Simulation summary

Q: What does transition-state theory on rev-vdW-DF2//r2SCAN+rVV10 give for the reaction O-H* + ZrCp(NMe2)3 → O-Zr(C5H5)(NMe2)2* + HNMe2 (ZrCp(NMe2)3 = (cyclopentadienyl)tris(dimethylamido)zirconium) at a full inhibitor layer of butanethiol (bound by BuSH + OH* → C4H9S* + H2O; 3.3 per nm²) on amorphous HfO2 with 6.7 OH per nm² (1.19 nm² cell, gas at 10 Pa) (remark: not checked against measurements; a surface atom is drawn up, over an unknown barrier; from a constrained structure, not a true saddle; one patch of a glass that a learned potential made; with estimated vibrations)?
A: The log10 of the net turnover frequency in s⁻¹ at 150 °C, neglecting competing reactions is -17.8, the log10 of the net turnover frequency in s⁻¹ at 250 °C, neglecting competing reactions is -15.4 and the log10 of the net turnover frequency in s⁻¹ at 350 °C, neglecting competing reactions is -13.8.

Task: estimate the transition-state theory on rev-vdW-DF2//r2SCAN+rVV10 result for the reaction MoCl5 → MoCl4* + Cl* at a full inhibitor layer of benzoic acid (bound by PhCOOH → C7H5O2* + ½ H2; 5.6 per nm²), less one molecule per cell, on bare TiN(100) surface (supercell area 1.78 nm², p_gas = 10 Pa) (remark: not checked against measurements; each molecule is taken to wait as the bound ion; from a constrained structure, not a true saddle; the adsorbed precursor is ionized, so this holds only at about one per cell; the top may be a constrained point on the way into the layer; with estimated vibrations).
Answer: E_a(from adsorbed state, 400 °C) in the Arrhenius rate law 3.38 eV and log10 of the forward rate constant from the adsorbed state (s⁻¹) at 400 °C -14.1